Simulation summary

crystal  system  theory  remark  mean on-site electrostatic potential of layer 5 with respect to that of layer 4 (layers labeled from the bottom) [mV]  Δn_e transferred upwards from layer 4 to layer 5 [×10¹² cm⁻²]
5-layer stack of InSe in AbbA CaaC AbbA BccB CaaC stacking  sites lettered from the bottom, anions in capitals  r²SCAN+rVV10  not checked against measurements  -15.6  0.42